ScCu$_{3}$Ga$_{2}$ in P6$_{3}$/mmc; r2SCAN; electronic density of states at the Fermi level N(E$_{F}$): 0.30 per eV per atom